Compound; Symmetry; Case; Functional; Remark; Result; experiment
Cs4RbCuSb2; R-3m; -; hybrid DFT (HSE06); -; "calculated widest band gap in the vicinity of the Fermi level 1.284 eV; calculated ε(lowest unoccupied) − ε(highest occupied) 1.284 eV"; -
rock-salt hafnium monocarbide; -; Ga_{Hf} defect, sublattice concentration 1/16; r2SCAN-L; -; energy of substitution 5.8 eV; -
V4CrMo4; C2/m; -; DFT (r2SCAN); -; "average bond length from Mo to its 8 closest atoms 2.631 Å; average bond length from Cr to its 8 closest atoms 2.612 Å"; -
Hf3WC4; C2/m; -; PET-OMAD-S (machine-learned potential); -; atomic volume 12 Å^3/atom; -
Hf5Si3; P6_3/mcm; -; MS1; -; average DOS within approximately ±0.4 eV of the Fermi level 0.458 states/eV per atom; -
Cd2SnGeAs4; I-42m; Cu_{i} (q = 0) defect, 32-atom cell, chemical potentials of the pure elements; PET-OMat-S (machine-learned potential); -; formation energy E_f 0.7 eV; -
MgTl2Cl4; C2/m; (010) facet, film thickness 9.5 Å; hybrid DFT (HSE06); -; "average nearest-neighbor distance 2.580 Å; slab thickness between the outermost nuclei 8.827 Å; separation of the closest pair of atoms 2.289 Å"; -
SrLa4Se5; I4/mmm; -; PET-OMat-S (machine-learned potential); -; "elastic stiffness constant C44 12.71 GPa; Poisson's ratio (Hill) 0.312; longitudinal sound velocity v_l (polycrystalline) 4.010 km/s; transverse acoustic velocity v_T in polycrystalline form 2.097 km/s; Debye temperature (elastic) 227.7 K"; -
antimony oxysulfide; Cmc2_1; (100) facet, film thickness 3.9 Å; hybrid DFT (HSE06); -; "average nearest-neighbor distance 2.185 Å; slab thickness between the outermost nuclei 2.233 Å; separation of the closest pair of atoms 1.930 Å"; -
LaAuAl; Imm2; (100) surface, 9.2 Å film; DFT (r2SCAN); -; "average nearest-neighbor distance 2.811 Å; slab thickness between the outermost nuclei 7.007 Å; separation of the closest pair of atoms 2.626 Å"; -
strontium nickelate; Pnma; (001) facet, film thickness 5.3 Å; hybrid DFT (HSE06); -; calculated minimum vertical band gap 1.380 eV; -
ScPd2In2; P-3m1; (0001) facet, film thickness 10.9 Å; DFT (r2SCAN); -; electron work function 4.1 eV; -
YRhAl4Ge2; R-3m; -; OFR2; -; average DOS within approximately ±0.4 eV of the Fermi level 0.260 states/eV per atom; -
PtNiCu2Al6; P3m1; neutral Al vacancy (site 3 of 6), 30-atom cell; DFT (r2SCAN); -; "mean outward displacement of first-shell atoms from the defect site -0.043 Å; largest displacement magnitude among host-lattice atoms 0.180 Å"; -
ordered In0.5Al0.5N; Pmn2_1; -; SOGGA11; -; "calculated widest band gap in the vicinity of the Fermi level 1.268 eV; calculated ε(lowest unoccupied) − ε(highest occupied) 1.268 eV"; In0.5Al0.5N (alloy, wurtzite, P63mc): optical gap = 2.56 eV (film, sputtered on sapphire, degenerate n-type 10^20-10^21 cm-3, Burstein-Moss shifted)
K3InP2; Ibam; Ga_{In} defect, 12.5% Ga-doped; hybrid DFT (HSE06); -; "calculated widest band gap in the vicinity of the Fermi level 1.489 eV; calculated ε(lowest unoccupied) − ε(highest occupied) 1.489 eV"; -
Hf2GaN; P6_3/mmc; (10-10) facet, film thickness 13.8 Å; r2SCAN+SOC; -; average DOS within approximately ±0.2 eV of the Fermi level 0.475 states/eV per atom; -
Rb3PoH; R-3m; Rb_{i} (q = 0) defect, 35-atom cell, chemical potentials of the pure elements; DFT (r2SCAN); -; formation energy E_f 2.2 eV; -
Ga2Te2BrI; Cm; Te_{I} (q = 0) defect, 36 atoms per supercell; rVV10; -; "total spin magnetic moment of the cell 1 μB; max. atomic spin moment m_s 0.339 μB"; -
MgSn5Te6; C2/m; (010) facet, film thickness 6.6 Å; hybrid DFT (HSE06); -; calculated band-gap energy 0.0 eV; -
Mg8YAg4; C2/m; Cd_{Mg} defect (12-fold site), sublattice concentration 1/16; r2SCAN+rVV10; -; average DOS within approximately ±0.4 eV of the Fermi level 0.456 states/eV per atom; -
Na3AlF6; P21/c; neutral F vacancy (site 3 of 3), 40-atom cell; hybrid DFT (HSE06); -; "calculated widest band gap in the vicinity of the Fermi level 6.388 eV; calculated ε(lowest unoccupied) − ε(highest occupied) 1.868 eV; total spin magnetic moment of the cell 1 μB; max. atomic spin moment m_s 0.055 μB"; -
HgGa2Se2; -; (010) film, about 9 Å thick ({11-20} on the underlying hexagonal axes), with Te for the outermost Se; hybrid DFT (HSE06); -; EA 3.8 eV; -
La2OSe2; Cmc2_1; -; hybrid DFT (HSE06); -; calculated band-gap energy 2.7 eV; -
NbWSe3Te; P3m1; V_{Te} (q = 0) defect (site 2 of 2), 48 atoms per supercell; rVV10; -; average DOS within approximately ±0.4 eV of the Fermi level 0.463 states/eV per atom; -
YFBr2; Immm; atomically thin sheet, 4-layer-thick film; rVV10; -; EA 4.1 eV; -
Sr4CaZn; P4/mmm; -; DFT (r2SCAN); -; atomic volume 44 Å^3/atom; -
TiPt4Se8Te2; P3m1; -; rVV10; -; "average DOS within approximately ±0.4 eV of the Fermi level 0.411 states/eV per atom; spin polarization ratio near the Fermi energy 8.70 %; max. atomic spin moment m_s 0.172 μB"; -
Y3RhPd2InSn2; Cm; V_{Pd} (q = 0) defect, 27 atoms per supercell; DFT (r2SCAN); -; average DOS within approximately ±0.4 eV of the Fermi level 0.505 states/eV per atom; -
TiWCr2N2; P4mm; -; DFT-PBEsol; -; E_form -0.8 eV atom⁻¹; -
LaNb2Al4; I4/mmm; (100) facet, film thickness 10.5 Å; SG4; -; average DOS within approximately ±0.2 eV of the Fermi level 0.748 states/eV per atom; -
orthorhombic magnesium silicon nitride; -; Nb_{Si} defect, sublattice concentration 1/8; HISS; doubtful: differences from other cells or methods may come from unequal k-meshes, smearings or other settings; max. atomic spin moment m_s 0.517 μB; -